With HSE06, we obtain for Cu$_{8}$Ga (I4/mmm, no. 139) (lattice fixed to that of Pd$_{8}$Ga) a computed band gap of 0.0 eV.

With optB88-vdW, we obtain for InCuSb$_{2}$ (P2/m, no. 10) (lattice fixed to that of InAuSb$_{2}$) a computed band gap of 0.0 eV.